Computed values

According to r2SCAN shifted to the HSE06 gap, CuAgSbO4 (Imma) has an index of refraction for a-polarized light (589 nm) of 2.40, a n (E ∥ b, λ = 589 nm) of 2.66 and an index of refraction for c-polarized light (589 nm) of 2.31. According to r2SCAN, Nb2YSi2 (I4/mmm) has an Im ε_inter at ħω = 3 eV of 19 and an Im ε_inter at ħω = 5 eV of 9.7.